Computed values

gas-phase electron-impact dissociative ionization Si(O)H(OH) + e⁻ → OH⁺ + Si(O)H + 2e⁻; B2GP-PLYP-D3(BJ)//ωB97X-D3(BJ) (remark: not checked against measurements); 0 K thermochemical threshold energy 18.30 eV
dissociative attachment process e + CH4 → H + CH3⁻ in the gas phase; CCSD(T)//ωB97X-D3(BJ) (remark: not checked against measurements); 0 K thermochemical threshold energy 4.38 eV
gas-phase ion-pair formation e⁻ + Si(O)HMe → SiHMe⁺ + O⁻ + e⁻; ωB97M-V//ωB97X-D3(BJ) (remark: not checked against measurements); 0 K thermochemical threshold energy 13.23 eV
the gas-phase ion-pair formation e⁻ + c-C4F8O → C4F7O⁺ (SMILES F[C]1OC(F)(F)C(F)(F)C1(F)F) + F⁻ + e⁻, parent molecule: octafluorotetrahydrofuran; ωB97M-V//ωB97X-D3(BJ) (remark: not checked against measurements); 0 K thermochemical threshold energy 10.08 eV
reaction RhOI(g) + e⁻ → RhO⁺(g) + I(g) + 2e⁻; ωB97M-V//ωB97X-D3(BJ) (remark: not checked against measurements); 0 K thermochemical threshold energy 10.71 eV
gas-phase dissociative ionization e⁻ + ZnEt(tBu) → ZnEt + tBu⁺ + 2 e⁻; r²SCAN-D4//ωB97X-D3(BJ) (remark: not checked against measurements); 0 K thermochemical threshold energy 8.99 eV
dissociative electron ionisation of an isolated WCl6 molecule giving neutral WCl5, Cl⁺ and 2 outgoing electrons; ωB97M-V//ωB97X-D3(BJ) (remark: not checked against measurements); 0 K thermochemical threshold energy 14.85 eV
reaction InCl2(NC4H8)(g) + e⁻ → InCl(NC4H8)(g) + Cl⁻(g), ligand: pyrrolidino; r²SCAN-D4//ωB97X-D3(BJ) (remark: not checked against measurements); 0 K thermochemical threshold energy -0.08 eV
the gas-phase ion-pair formation e⁻ + SeO2(OH) → SeO2⁺ + OH⁻ + e⁻; PBE0-D3(BJ)//ωB97X-D3(BJ) (remark: not checked against measurements); 0 K thermochemical threshold energy 11.12 eV
F⁻ formation from gaseous MoHF2 by electron-induced ion-pair dissociation, leaving MoHF⁺; B2GP-PLYP-D3(BJ)//ωB97X-D3(BJ) (remark: not checked against measurements); 0 K thermochemical threshold energy 10.53 eV
the gas-phase dissociative ionization e⁻ + SiH(OEt)3 → Si(OEt)3⁺ + H + 2 e⁻; B2GP-PLYP-D3(BJ)//ωB97X-D3(BJ) (remark: not checked against measurements); 0 K thermochemical threshold energy 9.76 eV
dissociative electron ionisation of an isolated HfI3 molecule giving neutral HfI2, I⁺ and 2 outgoing electrons; B2GP-PLYP-D3(BJ)//ωB97X-D3(BJ) (remark: not checked against measurements; includes a large, rough spin-orbit shift); 0 K thermochemical threshold energy 14.08 eV